* PtNiSi2 [Pmc21], (010) surface, 5.8 Å film: GGA-PBEsol mean distance to the nearest neighbour 2.301 Å, distance between the film's outermost nuclei 4.504 Å, shortest distance between two atoms 2.273 Å
* 4H-metallic silver (0001) surface, film thickness 4.7 Å: GGA-PBEsol mean distance to the nearest neighbour 2.870 Å, distance between the film's outermost nuclei 2.360 Å, shortest distance between two atoms 2.870 Å
* Fe₂MnNi₃ (110) surface [Pmmm], film thickness 6.1 Å: GGA-PBEsol mean distance to the nearest neighbour 2.425 Å, distance between the film's outermost nuclei 4.433 Å, shortest distance between two atoms 2.383 Å
* rock salt tantalum(IV) carbide (001) surface, film thickness 4.4 Å: GGA-PBEsol mean distance to the nearest neighbour 2.145 Å, distance between the film's outermost nuclei 2.268 Å, shortest distance between two atoms 2.145 Å